First-principles data

formula & space group & functional & energy separation between the two highest valence bands [eV] \\
\hline
C$_{15}$H$_{14}$N$_{2}$OSe & P$\bar{1}$, No. 2 & r2SCAN+rVV10 & 0.05 \\
In$_{3}$PdNa$_{3}$O$_{8}$ & R$\bar{3}$m, No. 166 & r2SCAN meta-GGA & 0.00 \\
RaRhF5 & Immm & r2SCAN meta-GGA & 0.05 \\
C$_{5}$H$_{8}$N$_{2}$O & P$\bar{1}$, No. 2 & r2SCAN+rVV10 & 0.24 \\
GaLaTe$_{2}$ & P2$_{1}$/m, No. 11 & r2SCAN+rVV10 & 0.20 \\
PbIF & P4/nmm & r2SCAN+rVV10 & 0.40 \\
Sn$_{2}$IF$_{3}$ & C222$_{1}$, No. 20 & r2SCAN meta-GGA & 0.16 \\
RbK2DyV2O8 & P-3m1 & r2SCAN meta-GGA & 0.00 \\
defect chalcopyrite Al$_{2}$HgS$_{4}$ & - & r2SCAN meta-GGA & 0.16 \\
NbHfInO$_{6}$ & P$\bar{3}$1c, No. 163 & r2SCAN meta-GGA & 0.00 \\
CeThS4 & P4/mmm & r2SCAN meta-GGA & 0.12 \\
CsBaF3 & C2/c & r2SCAN meta-GGA & 0.00 \\
(NH$_{4}$)$_{2}$CO$_{3}$·H$_{2}$O & Pnma, No. 62 & r2SCAN+rVV10 & 0.00 \\
NaN$_{2}$HO$_{6}$ & C2/c, No. 15 & r2SCAN meta-GGA & 0.01 \\
ZrAgRbTe$_{2}$S & P2$_{1}$/m, No. 11 & r2SCAN+rVV10 & 0.66 \\
HgMgCaF$_{6}$ & P4$_{2}$nm, No. 102 & r2SCAN meta-GGA & 0.00 \\
Cs4HoY3Se8 & R-3m & r2SCAN+rVV10 & 0.00 \\
InKFr$_{2}$Cl$_{6}$ & Fm$\bar{3}$m, No. 225 & r2SCAN+rVV10 & 0.00 \\
SnC$_{2}$O$_{4}$ & C2/c, No. 15 & r2SCAN+rVV10 & 0.33 \\
RbGeBr$_{3}$ & R3m, No. 160 & r2SCAN+rVV10 & 2.32 \\
HgCu$_{2}$SiTe$_{2}$S$_{2}$ & C2, No. 5 & r2SCAN meta-GGA & 0.08 \\
TaCaNaS$_{4}$ & P2$_{1}$/m, No. 11 & r2SCAN+rVV10 & 0.12 \\
CuLa$_{2}$LiO$_{2}$Te$_{2}$ & P$\bar{4}$m2, No. 115 & r2SCAN meta-GGA & 0.00 \\
C$_{4}$H$_{4}$BaO$_{6}$ & P2$_{1}$/c, No. 14 & r2SCAN+rVV10 & 0.00 \\